First-principles data

With r2SCAN+rVV10, we obtain for polar orthorhombic (Pca21) HfO2 with Gd on 6.25% of the cation sites and compensating vacancies on 1.56% of the O sites ((001) film at -1% biaxial strain, one quasi-random Hf30Gd2O63 cell) a mean BEC of Gd of 4.04 e, a mean BEC of Hf of 5.18 e and a mean BEC of O of -2.59 e.